With PBE0-D3(BJ)//ωB97X-D3(BJ), we obtain for gas-phase PF3⁺ formation via e⁻ + Ru(PF3)2 → Ru(PF3) + PF3⁺ + 2e⁻ (remark: not checked against measurements; a ground state's spin is unsure) a thermochemical threshold energy at 0 K of 12.91 eV.

With r²SCAN-D4//ωB97X-D3(BJ), we obtain for the gas-phase dissociative ionization e⁻ + SiF3(NHtBu) → SiF3⁺ + NHtBu + 2 e⁻ (remark: not checked against measurements) a thermochemical threshold energy at 0 K of 13.80 eV.

Calculations on the gas-phase dissociative electron attachment e⁻ + RuCp(allyl) → Ru(allyl)⁻ + Cp with B2GP-PLYP-D3(BJ)//ωB97X-D3(BJ) (remark: not checked against measurements; a ground state's spin is unsure; lacks the spin-orbit correction) yield a thermochemical threshold energy at 0 K of 4.32 eV.

With CCSD(T)//ωB97X-D3(BJ), we obtain for electron-attachment-induced NH2 loss from gas-phase Mg(NH2)2 giving Mg(NH2)⁻ (remark: not checked against measurements) a thermochemical threshold energy at 0 K of 2.54 eV.

Calculations on the gas-phase DEA pathway from SiF3(SH) to the fragment anion SH⁻ and its neutral counterpart SiF3 with CCSD(T)//ωB97X-D3(BJ) (remark: not checked against measurements) yield a thermochemical threshold energy at 0 K of 1.90 eV.

With r²SCAN-D4//ωB97X-D3(BJ), we obtain for dissociative electron ionisation of an isolated SiH2ClI molecule into SiH2Cl⁺, atomic iodine and 2 outgoing electrons (remark: not checked against measurements) a thermochemical threshold energy at 0 K of 11.11 eV.

With r²SCAN-D4//ωB97X-D3(BJ), we obtain for the dissociative (e,2e) reaction of gas-phase MgH(NH2) leading to neutral Mg(NH2) and the H⁺ ion (remark: not checked against measurements) a thermochemical threshold energy at 0 K of 16.46 eV.

Calculations on Cl⁻ production by DEA to gas-phase PCl2(SH) with PCl(SH) as the neutral fragment with PBE0-D3(BJ)//ωB97X-D3(BJ) (remark: not checked against measurements) yield a thermochemical threshold energy at 0 K of -0.30 eV.

With ωB97M-V//ωB97X-D3(BJ), we obtain for gas-phase Si2H5⁺ production via e⁻ + Si3H8 → Si2H5⁺ + SiH3 + 2e⁻ (remark: not checked against measurements) a thermochemical threshold energy at 0 K of 10.73 eV.

With ωB97M-V//ωB97X-D3(BJ), we obtain for the gas-phase ion-pair formation e⁻ + GeCl3(StBu) → GeCl3⁻ + StBu⁺ (rearranged) + e⁻ (remark: not checked against measurements) a thermochemical threshold energy at 0 K of 5.51 eV.

With CCSD(T)//ωB97X-D3(BJ), we obtain for dissociative attachment of an electron to an isolated Fe(NO) molecule yielding NO⁻ and atomic Fe (remark: not checked against measurements; a ground state's spin is unsure) a thermochemical threshold energy at 0 K of 0.83 eV.

With B2GP-PLYP-D3(BJ)//ωB97X-D3(BJ), we obtain for the gas-phase dipolar dissociation e⁻ + In(NH3) → NH3⁺ + In⁻ + e⁻ (remark: not checked against measurements; an atom's spin-orbit lowering may be too small) a thermochemical threshold energy at 0 K of 10.09 eV.

With B2GP-PLYP-D3(BJ)//ωB97X-D3(BJ), we obtain for gas-phase Fe(CO)(NO)⁺ production via e⁻ + Fe(CO)2(NO) → Fe(CO)(NO)⁺ + CO + 2e⁻ (remark: not checked against measurements; a ground state's spin is unsure) a thermochemical threshold energy at 0 K of 8.50 eV.

Calculations on the dissociative (e,2e) reaction of gas-phase BCl2(OH2) leading to neutral BCl(OH2) and the Cl⁺ ion with CCSD(T)//ωB97X-D3(BJ) (remark: not checked against measurements; a ligand is only loosely held, with no true bond) yield a thermochemical threshold energy at 0 K of 16.40 eV.

Calculations on the gas-phase dissociative electron attachment e⁻ + Zn(OSiMe3) → Zn + OSiMe3⁻ with r²SCAN-D4//ωB97X-D3(BJ) (remark: not checked against measurements) yield a thermochemical threshold energy at 0 K of -0.71 eV.

Calculations on H⁻ production by DEA to gas-phase SiH3SiH with Si(SiH3) as the neutral fragment with B2GP-PLYP-D3(BJ)//ωB97X-D3(BJ) (remark: not checked against measurements) yield a thermochemical threshold energy at 0 K of 2.59 eV.